DFT results

Ca6PdAu5 (Cmmm) | TM | density of states within about 0.4 eV of the Fermi level: 0.566 states/eV per atom
Ag3Zn3Ga2 (C2/m), (010) surface, 8.5 Å film | r²SCAN+SOC | work function: 4.21 eV
(010)-oriented HgAg2SiS3Se surface (Cm), 3.9 Å thick | r2SCAN meta-GGA | electron affinity: 4.98 eV
GaAlIn3P2As3 (Pm) | HSE06 hybrid DFT | theoretical band gap: 1.03 eV
Al3RuHf2 (R-3m) | PBEsol+DMFT | largest lasting moment of a d shell in the paramagnet: 0.096 μB | largest instantaneous moment of a d shell: 1.470 μB
Ca3Pd9B2Ge (P-3m1) | r2SCAN meta-GGA | lattice constant a: 5.801 Å | lattice constant c: 8.755 Å
Ti2Pd2Ag, (100) film, about 15 Å thick (on the ordered crystal's own axes), with Cu for the outermost Pd | DFT (PBEsol) | density of states within about 0.2 eV of the Fermi level: 1.056 states/eV per atom | spin polarisation near the Fermi level: 9.28 % | largest spin moment on one atom: 0.806 μB
AlInCdSe4 (I-4), point defect Cl_Se, 1 out of 20 | r2SCAN meta-GGA | lattice constant a: 6.030 Å | lattice constant c: 10.95 Å | mean distance from the doped site to its 3 nearest neighbours: 2.691 Å | change in volume per atom: 1.464 %